Task: estimate the hybrid DFT (HSE06) result for V_O + H near the interface of a-SiO2 on a-InGaZnO4 (0.1 Å from interface 2 on the amorphous SiO2 side) (remark: one site in one model; the passivant doesn't stay bonded at the defect; its depth differs with its charge; this method missed its lab check).
Answer: 115In isotropic hyperfine interaction at the main spin-bearing atom, charge state +2 6468.3 MHz

Q: What does hybrid DFT (HSE06) give for an As vacancy near the interface of HfO2 on In-terminated InAs(001) (8.1 Å into the InAs from interface 1, the upper cation-terminated (001) face of InAs against HfO2, at a site bonded to 4 In) (remark: one site in one model; this method missed its lab check)?
A: The 115In isotropic hyperfine interaction at the main spin-bearing atom, charge state -2 is 2174.9 MHz.